crystal & symmetry & case & method & remark & result \\
\hline
h-BN & P6$_3$/mmc & oxygen-aluminum pair (O$_{\mathrm{N}}$–Al$_{\mathrm{B}}$), at the measured lattice, charge 0, spin 1/2, about Cs symmetry, nucleus: B with 3 N at 1.44 to 1.45 Å, 2.56 Å from the atom with the most spin, mean of 2 alike & DD-PBE0 on HSE06 geometries & - & isotropic ¹¹B hyperfine coupling a -0.63 MHz; axial ¹¹B hyperfine coupling b (A∥ = a + 2b) -1.18 MHz; quadrupole coupling eQVzz/h of ¹¹B 3.66 MHz; net spin on the atom (in its Voronoi cell) 0.021 electrons \\
wurtzite GaN & - & manganese-boron pair (Mn$_{\mathrm{Ga}}$–B$_{\mathrm{Ga}}$), charge 0, spin 2, about C1 symmetry, nucleus: B with 4 N at 1.62 to 1.68 Å, part of the defect, 3.14 Å from the atom with the most spin & r2SCAN on HSE06 geometries & in a test radical the isotropic part was over 25% off the all-electron value & isotropic ¹¹B hyperfine coupling a 4.17 MHz; axial ¹¹B hyperfine coupling b (A∥ = a + 2b) 0.84 MHz \\